Computed values

compound, system, functional, remark, transition-state energy relative to the separately adsorbed reactants [eV]
reaction NH* + O* → OH* + N* on Si-terminated CoSi2(111), -, optB88-vdW//rev-vdW-DF2, the same calculation in rev-vdW-DF2 missed its lab check, 0.58
*CH3C(C)C(C)CHCHCC + *O → *CH2C(C)C(C)CHCHCC + *OH on Ru(0001), -, rev-vdW-DF2, this method missed its lab check, 1.31
the reaction NH3* + F* → NH2* + HF* on Al/Rh-terminated RhAl(110), -, optB88-vdW//rev-vdW-DF2, the same calculation in rev-vdW-DF2 missed its lab check; a lower minimum lies just before the saddle, 1.10
reaction Rh(cod)(Cp)* + H* → Rh(cod)* + CpH* on Rh(111) precovered with 5.1 H per nm², "1.57 nm² cell, cod: 1,5-cyclooctadiene", r²SCAN+rVV10//rev-vdW-DF2, "the same calculation in rev-vdW-DF2 missed its lab check on clean surfaces' barriers; the path may rise further; a lower path may have been missed; only an estimate, as no saddle converged; the slab's lower magnetic state isn't used", 0.87
elementary step TiI4* + AlH2* → AlH2I* + TiI3* on the Al-terminated (110) surface of γ-TiAl, -, rev-vdW-DF2, "this method missed its lab check; an adsorbed state has a lower form, perhaps behind a barrier; the path may rise further; only an estimate, as no saddle converged; the top lies below the separated reactants or products", -0.02
*CH2C(O)CH2O + *O → *CH2C(O)CHO + *OH on Cu(111), -, RPBE//rev-vdW-DF2, -, 1.08
the reaction MoO2Cl2* + H* → MoO2Cl* + HCl* on Si-terminated Mo3Si(110), -, r²SCAN+rVV10//rev-vdW-DF2, the same calculation in rev-vdW-DF2 missed its lab check, 1.18
*CH3N(C)CH2 + *O → *CH3N(C)CH + *OH on W(110), -, RPBE//rev-vdW-DF2, -, 1.61